Computed values

Cu<sub>2</sub>CdSiS<sub>4</sub> (I-42m, No. 121) by r²SCAN+SOC -> valence-band spin splitting 0.00 meV, valence-band spin-splitting constant 0.10 eV Å, CB spin splitting 0.00 meV
Cs2UO2Cl4 (C2/m) by r²SCAN+SOC -> valence-band spin splitting 0.00 meV, valence-band spin-splitting constant 0.00 eV Å, CB spin splitting 0.00 meV, conduction-band spin-splitting coefficient α 0.00 eV Å
ZrGeTeSe3 (Cmc21) by r²SCAN+SOC -> valence-band spin splitting 0.00 meV, valence-band spin-splitting constant 0.06 eV Å, CB spin splitting 0.00 meV
Rb<sub>4</sub>BaSi<sub>3</sub>O<sub>9</sub> (Ama2, No. 40) by r²SCAN+SOC -> valence-band spin splitting 2 meV, CB spin splitting 0.00 meV
LiCdInO<sub>3</sub> (P2<sub>1</sub>/m, No. 11) by r²SCAN+SOC -> valence-band spin splitting 0.00 meV, valence-band spin-splitting constant 0.00 eV Å, CB spin splitting 0.00 meV, conduction-band spin-splitting coefficient α 0.00 eV Å
C<sub>6</sub>H<sub>15</sub>ClN<sub>2</sub>O (P2<sub>1</sub>, No. 4) by r²SCAN+SOC -> valence-band spin splitting 0.00 meV, CB spin splitting 0.00 meV
Pb<sub>2</sub>O(OH)I (C2/m, No. 12) by r²SCAN+SOC -> valence-band spin splitting 0.00 meV, valence-band spin-splitting constant 0.00 eV Å, CB spin splitting 0.00 meV, conduction-band spin-splitting coefficient α 0.00 eV Å
K2CdZnF6 (Fm-3m) by r²SCAN+SOC -> valence-band spin splitting 0.00 meV, valence-band spin-splitting constant 0.00 eV Å, CB spin splitting 0.00 meV, conduction-band spin-splitting coefficient α 0.00 eV Å